When Ba10InAl10Sn [Pmm2] is calculated with MACE-MPA-0 (machine-learned potential), the energy of formation is -0.32 eV per atom.

We ran PET-MAD-S 1.6 (machine-learned potential) on ordered Cd₀.₂₅Hg₀.₂₅Zn₀.₅S [P3m1] and found that its energy of formation is -0.74 eV per atom.

We ran PBEsol on zirconium aluminum carbide (Zr₄Al₃C₆) [P6₃/mmc] and found that its energy of formation is -0.66 eV per atom.

We ran LDA on B1 In1 N2 [Pmmn] (remark: doubtful: it includes the strain energy of another functional's geometry) and found that its energy of formation is -0.27 eV per atom.

When vanadium cobalt silicide (VCo₃Si₄) [R3] is calculated with PBEsol, the energy of formation is -0.56 eV per atom.

When CuPt-ordered Ga2AsSb [R3m] is calculated with revTPSS (remark: doubtful: it includes the strain energy of another functional's geometry), the energy of formation is -0.17 eV per atom.

When BiTaCl8 [P2] is calculated with LDA (remark: doubtful: it includes the strain energy of another functional's geometry), the energy of formation is -1.35 eV per atom.

When Pb3S2Se [P2/m] is calculated with PBEsol, the energy of formation is -0.54 eV per atom.